A neutral In vacancy in InGa3N4 (space group P-4m2) (32-atom cell) was studied in r2SCAN+D3(BJ), where its net spin moment of the cell equals 3 μB and its largest spin moment on one atom equals 0.579 μB.
Bismuth-site magnesium in Bi2Ge3O9 (space group P6_3/m) (1 out of 4) was studied in r2SCAN+rVV10 (remark: doubtful: the moment doesn't fit the electron count, so bands are partly filled on this k-mesh), where its net spin moment of the cell equals 0.778 μB and its largest spin moment on one atom equals 0.129 μB.
Within r2SCAN-L, a neutral In vacancy (site 1 of 2) in ScInN2 (space group Pmmm) (24-atom cell) (remark: doubtful: the moment doesn't fit the electron count, so bands are partly filled on this k-mesh) is found to have a net spin moment of the cell of 2.716 μB and a largest spin moment on one atom of 0.379 μB.
A neutral F vacancy in Cs2KMoF6 (space group Fm-3m) (30-atom cell) was studied in DFT (r2SCAN), where its net spin moment of the cell equals 10 μB and its largest spin moment on one atom equals 2.213 μB.
Neutral antisite hafnium on the zirconium sublattice in HfZr2V2N5 (space group R-3m) (cell size N_atoms = 40) was studied in hybrid DFT (HSE06), where its net spin moment of the cell equals 16.04 μB and its largest spin moment on one atom equals 1.975 μB.
Antimony-site silicon in La3SbO3 (space group P-1) (1 out of 4) was studied in r2SCAN+D3(BJ) (remark: doubtful), where its net spin moment of the cell equals 0.333 μB and its largest spin moment on one atom equals 0.116 μB.
Within OFR2, bismuth-site nickel (next to 3 S) in Bi3Te2S (space group P-3m1) (1 out of 18) (remark: doubtful: the moment doesn't fit the electron count, so bands are partly filled on this k-mesh) is found to have a net spin moment of the cell of 1.222 μB and a largest spin moment on one atom of 1.234 μB.
Platinum-site aluminum (7-fold site) in Nb4Pt5Sn5 (space group P1) (1 out of 10) was studied in r2SCAN+rVV10, where its net spin moment of the cell equals 1 μB and its largest spin moment on one atom equals 0.440 μB.
Nitrogen-site phosphorus (site 1 of 3) in a sheet of CuB2C8N8 (1 out of 8) was studied in r2SCAN+D4, where its net spin moment of the cell equals 1 μB and its largest spin moment on one atom equals 0.753 μB.
Within hybrid DFT (HSE06), molybdenum-site rhenium (site 2 of 4) in a sheet of TiMo4S8Se2 (1 out of 8) (remark: doubtful) is found to have a net spin moment of the cell of 0.001 μB and a largest spin moment on one atom of 0.000 μB.
Within PBEsol+U, tungsten-site cobalt in wolframite-type MgWO4 (space group P2/c) (doped with 25% cobalt) is found to have a net spin moment of the cell of 3 μB and a largest spin moment on one atom of 1.322 μB.
Silver-site mercury (3-fold site) in Ca2RuAg3O6 (space group C2/m) (1 out of 9) was studied in DFT (r2SCAN) (remark: not the ground state), where its net spin moment of the cell equals 8 μB and its largest spin moment on one atom equals 1.735 μB.
N substituting for O (next to 1 Ga and 1 Si) in Ca3Ga3Si2TaO14 (space group P321) (1 in 28) was studied in DFT (r2SCAN), where its net spin moment of the cell equals 1 μB and its largest spin moment on one atom equals 0.608 μB.
Within SCAN+rVV10, a neutral Sb vacancy (site 1 of 3) in Al5P2Sb3 (space group R3m) (70-atom cell) (remark: doubtful: the moment doesn't fit the electron count, so bands are partly filled on this k-mesh) is found to have a net spin moment of the cell of 0.752 μB and a largest spin moment on one atom of 0.047 μB.
Within hybrid DFT (HSE06), sulfur-site phosphorus (site 1 of 3) in HfSnS3Se (space group Imm2) (1 out of 12) (remark: doubtful) is found to have a net spin moment of the cell of 0.000 μB and a largest spin moment on one atom of 0.001 μB.
Within DFT (r2SCAN), sulfur-site nitrogen (next to 1 Ge) in melilite-type Sr2ZnGe2OS6 (1 out of 12) is found to have a net spin moment of the cell of 0.999 μB and a largest spin moment on one atom of 0.560 μB.
Within DFT-PBEsol, a neutral zinc vacancy (site 2 of 2) in MgZn2S3 (space group P6_3mc) (cell size N_atoms = 36) (remark: doubtful: the moment doesn't fit the electron count, so bands are partly filled on this k-mesh) is found to have a net spin moment of the cell of 0.947 μB and a largest spin moment on one atom of 0.245 μB.
Tungsten-site scandium (next to 6 S) in W2Mo2S5Te3 (space group P3m1) (1 out of 6) was studied in DFT (LDA) (remark: doubtful), where its net spin moment of the cell equals 0.000 μB and its largest spin moment on one atom equals 0.000 μB.
Barium-site lutetium (6-fold site) in palmierite-type Ba3Nb2O8 (space group R-3m) (1 out of 12) was studied in hybrid DFT (HSE06) (remark: doubtful), where its net spin moment of the cell equals 0.000 μB and its largest spin moment on one atom equals 0.000 μB.
Gallium-site cadmium (4-fold site) in MgZnGa4O8 (space group R3m) (1 out of 16) was studied in TASK, where its net spin moment of the cell equals 0.998 μB and its largest spin moment on one atom equals 0.058 μB.
Within optB86b-vdW, Ba substituting for La in KLaTi2O6 (space group Imm2) (1 in 4) (remark: doubtful: the moment doesn't fit the electron count, so bands are partly filled on this k-mesh) is found to have a net spin moment of the cell of 0.628 μB and a largest spin moment on one atom of 0.032 μB.
A neutral boron vacancy in a sheet of BSe (cell size N_atoms = 36) was studied in WC (remark: doubtful), where its net spin moment of the cell equals 0.333 μB and its largest spin moment on one atom equals 0.086 μB.
Arsenic-site silicon in BaZrAs2O8 (space group P-3) (1 out of 6) was studied in DFT (r2SCAN), where its net spin moment of the cell equals 1 μB and its largest spin moment on one atom equals 0.442 μB.
Antimony-site germanium in Cs2K2ZnSb2 (space group R-3m) (1 out of 8) was studied in hybrid DFT (HSE06), where its net spin moment of the cell equals 1 μB and its largest spin moment on one atom equals 0.251 μB.